Simulation summary

PBE run on TiSiN in I41md finished: lattice parameter a = 4.239 Å, length of lattice vector c = 7.629 Å, crystal density = 4.360 g cm⁻³, mean distance to the closest neighbouring atom = 1.954 Å, minimum first-shell distance around N = 1.883 Å, d_max from N to its first coordination shell = 2.128 Å
LDA run on YTe₂I₂, two-dimensional crystal finished: E_vac − E_VBM = 5.8 eV
PBEsol run on RuRhCo2 in Cm finished: D(E) averaged from about 0.2 eV below to about 0.2 eV above E_F = 1.300 states/eV per atom, Fermi velocity averaged over the Fermi surface = 2.717 10⁵ m/s, degree of spin polarisation around E_F = 1.25 %, maximum atom-resolved spin moment = 1.416 μ_B
MACE-MPA-0 (machine-learned potential) run on In₄SbAs₃ in P4̄3m, +3% equibiaxial strain in (001) finished: volume = 32 Å³/atom
ADP (force field) run on Cu in Fm-3m finished: modulus of rigidity (Hill average) = 47.88 GPa, VRH-averaged elastic modulus E = 128.9 GPa, C11 = 171.3 GPa, C12 = 124.0 GPa, C44 = 76.50 GPa, Voigt-Reuss-Hill Poisson ratio ν_VRH = 0.346; vs lab value: shear modulus = 45.5 GPa (polycrystal, 293 K), Young's modulus = 120 GPa (fcc), C11 = 169 GPa (cubic, single crystal, 298 K, adiabatic), C12 = 121 GPa (single crystal, 300 K), C44 = 75 GPa (cubic, single crystal, 298 K), Poisson's ratio = 0.34 (isotropic)
PBE+U run on CoCu₂O₃ in P2₁/m finished: magnetic moment = 0.0 μB/atom
r2SCAN+D3(BJ) run on CuO in P42/mmc, +3% biaxial strain in the (001) plane finished: calculated energy gap = 0.0 eV
PBEsol run on MoHfC₂ in P4/mmm finished: crystal density = 11.19 g cm⁻³, mean distance to the closest neighbouring atom = 2.215 Å, lattice parameter a = 3.162 Å, length of lattice vector c = 4.430 Å, mean distance d_avg of the 6 nearest atoms from the Mo site = 2.229 Å